First-principles data

Task: estimate the r2SCAN result for MoV₅Si₂ in No. 115.
Answer: density 6.46 g/cm3, energy relative to the most stable decomposition products 2 meV per atom, cohesive energy of the solid 5.30 eV/atom and electronic density of states at the Fermi level N(E_F) 1.11 per eV per atom

Task: estimate the r2SCAN result for AuZnCuSiTe₄ in No. 82.
Answer: density 6.45 g/cm3, energy relative to the most stable decomposition products 33 meV per atom and cohesive energy of the solid 3.02 eV/atom

Task: estimate the r2SCAN result for In6IrO12 in R-3.
Answer: density 7.66 g/cm3, energy relative to the most stable decomposition products 22 meV per atom and cohesive energy of the solid 4.52 eV/atom

Task: estimate the r2SCAN+rVV10 result for αII-vanadyl phosphate.
Answer: density 3.51 g/cm3, energy relative to the most stable decomposition products -80 meV per atom and cohesive energy of the solid 5.72 eV/atom

Task: estimate the r2SCAN+rVV10 result for LiAsSe₂ in No. 166.
Answer: density 4.92 g/cm3, energy relative to the most stable decomposition products 56 meV per atom and cohesive energy of the solid 3.11 eV/atom

Task: estimate the r2SCAN result for AuLaBa₂O₆ in No. 12.
Answer: density 7.39 g/cm3, energy relative to the most stable decomposition products 12 meV per atom and cohesive energy of the solid 5.11 eV/atom

Task: estimate the r2SCAN+rVV10 result for Hf2Pt2InSb in I-42d.
Answer: density 12.90 g/cm3, energy relative to the most stable decomposition products -114 meV per atom and cohesive energy of the solid 6.20 eV/atom

Q: What does vdW-DF-cx give for RhSCl in No. 186?
A: The density is 4.93 g/cm3 and the energy relative to the most stable decomposition products is 17 meV per atom.

Q: What does r2SCAN give for Al₃LaC₃ in No. 194?
A: The density is 4.52 g/cm3, the energy relative to the most stable decomposition products is 49 meV per atom, the cohesive energy of the solid is 5.63 eV/atom and the electronic density of states at the Fermi level N(E_F) is 0.06 per eV per atom.

Task: estimate the r2SCAN result for HfLa₂O₂N₂ in No. 55.
Answer: density 8.10 g/cm3, energy relative to the most stable decomposition products 102 meV per atom and cohesive energy of the solid 6.82 eV/atom

Task: estimate the PBEsol result for RhSm₂Ca₅ in No. 166.
Answer: density 3.43 g/cm3 and electronic density of states at the Fermi level N(E_F) 1.30 per eV per atom

Task: estimate the r2SCAN+rVV10 result for MgSb₂S₄ in No. 12.
Answer: density 3.64 g/cm3 and cohesive energy of the solid 3.52 eV/atom

Task: estimate the r2SCAN result for CrMg₄S₅ in No. 12.
Answer: density 2.96 g/cm3, energy relative to the most stable decomposition products 42 meV per atom and cohesive energy of the solid 3.98 eV/atom

Task: estimate the r2SCAN+rVV10 result for ordered Ga₀.₂₅Al₀.₇₅As in No. 186.
Answer: density 4.12 g/cm3, energy relative to the most stable decomposition products 3 meV per atom and cohesive energy of the solid 3.88 eV/atom

Task: estimate the r2SCAN result for WTaNaKO₆ in No. 100.
Answer: density 7.19 g/cm3, energy relative to the most stable decomposition products 10 meV per atom, cohesive energy of the solid 6.09 eV/atom and electronic density of states at the Fermi level N(E_F) 0.09 per eV per atom

Q: What does r2SCAN give for MoCsBr₄ in No. 160?
A: The density is 4.22 g/cm3, the energy relative to the most stable decomposition products is 22 meV per atom and the cohesive energy of the solid is 3.19 eV/atom.

Q: What does r2SCAN give for Cu3Zn2AsO6 in R-3c?
A: The density is 6.11 g/cm3, the energy relative to the most stable decomposition products is 12 meV per atom and the cohesive energy of the solid is 4.02 eV/atom.

Q: What does PBEsol give for Ti₂Be₂Ba₄NaB₆O₁₈Cl₃ in No. 102?
A: The density is 3.70 g/cm3.

Q: What does rev-vdW-DF2 give for Ta2Pb2CS2 in R-3m?
A: The density is 10.01 g/cm3, the energy relative to the most stable decomposition products is 23 meV per atom and the electronic density of states at the Fermi level N(E_F) is 0.32 per eV per atom.

Task: estimate the r2SCAN+rVV10 result for WGa₄O₆Se₂ in No. 6.
Answer: density 7.07 g/cm3, energy relative to the most stable decomposition products 72 meV per atom and cohesive energy of the solid 5.03 eV/atom

Task: estimate the r2SCAN+rVV10 result for Ir₂CoSeS₃ in No. 166.
Answer: density 8.32 g/cm3, energy relative to the most stable decomposition products 31 meV per atom and cohesive energy of the solid 5.04 eV/atom

Task: estimate the r2SCAN+rVV10 result for Au₃Y₃Sb₄ in No. 220.
Answer: density 9.31 g/cm3, energy relative to the most stable decomposition products -52 meV per atom and cohesive energy of the solid 4.50 eV/atom
Experiment gives Au3Y3Sb4 (I-43d) a density of 9.35 g/cm³ (directly measured density).

Q: What does rev-vdW-DF2 give for HfNaS₂ in No. 194?
A: The density is 5.71 g/cm3, the energy relative to the most stable decomposition products is 45 meV per atom and the electronic density of states at the Fermi level N(E_F) is 0.57 per eV per atom.

Task: estimate the r2SCAN+U result for Lu2CrSbO7 in P4122.
Answer: density 8.20 g/cm3 and energy relative to the most stable decomposition products -20 meV per atom

Task: estimate the r2SCAN result for Zn₃Cu₄Si in No. 166.
Answer: density 8.05 g/cm3, energy relative to the most stable decomposition products 62 meV per atom, cohesive energy of the solid 3.12 eV/atom and electronic density of states at the Fermi level N(E_F) 0.18 per eV per atom

Task: estimate the r2SCAN+rVV10 result for Bi₂Pd in No. 123.
Answer: density 11.07 g/cm3, cohesive energy of the solid 3.30 eV/atom and electronic density of states at the Fermi level N(E_F) 0.576 per eV per atom
As measured, Bi2Pd (froodite, C2/m) has a density of 11.5 g/cm³ (synthetic, measured).

Task: estimate the r2SCAN result for Be₃Co₄Ti in No. 229.
Answer: density 6.69 g/cm3, energy relative to the most stable decomposition products 77 meV per atom, cohesive energy of the solid 4.56 eV/atom and electronic density of states at the Fermi level N(E_F) 0.40 per eV per atom

Task: estimate the r2SCAN result for lead titanate in No. 186.
Answer: density 6.46 g/cm3, energy relative to the most stable decomposition products 188 meV per atom and cohesive energy of the solid 5.56 eV/atom
In experiments on PbTiO3 (tetragonal, P4mm), the density is 7.94 g/cm³ (calculated from crystal structure).

Q: What does r2SCAN give for yttrium disilicate in No. 227?
A: The density is 5.17 g/cm3, the energy relative to the most stable decomposition products is 152 meV per atom and the cohesive energy of the solid is 6.76 eV/atom.
As measured, Y2Si2O7 (phase not stated) has a density of 4.06 g/cm³.

Task: estimate the r2SCAN+U result for Cs7Cu7O12(O2)2 in P-1.
Answer: density 4.44 g/cm3 and energy relative to the most stable decomposition products 66 meV per atom

Task: estimate the r2SCAN+rVV10 result for Zn₃Ta in No. 221.
Answer: density 10.77 g/cm3, energy relative to the most stable decomposition products 16 meV per atom, cohesive energy of the solid 3.43 eV/atom and electronic density of states at the Fermi level N(E_F) 0.28 per eV per atom

Task: estimate the r2SCAN+rVV10 result for In₃BrCl₃ in No. 221.
Answer: density 4.08 g/cm3, energy relative to the most stable decomposition products 223 meV per atom, cohesive energy of the solid 2.75 eV/atom and electronic density of states at the Fermi level N(E_F) 0.36 per eV per atom